Simulation summary

We ran SevenNet-l3i5+D3(BJ) (machine-learned potential) on the neutral point defect Cuᵢ in monoclinic GeSiN₂O (Cm) (supercell size: 30 atoms, reference: pure elements) and found that its formation energy is 1.75 eV.

We ran PBE+D3(BJ) on a (0 0 1) slab of B1 potassium chloride (6.2 Å thick layer) (remark: doubtful: it includes the strain energy of another functional's geometry) and found that its surface energy σ is 0.22 J/m². In the lab, it shows a surface energy of 0.11 J/m² ((001) face, extrapolated to 0 K, cleavage or contact angle).

We ran RPBE on orthorhombic NiCo₃Si₈ (Fmmm) and found that its density of states within about 0.4 eV of the Fermi energy is 0.270 states/eV per atom.

When InGaSe2 (R3m) is calculated with PBEsol+D3(BJ) (remark: doubtful: the gap is so narrow that the bands may be inverted), the electron effective mass m* is 0.06 m_e.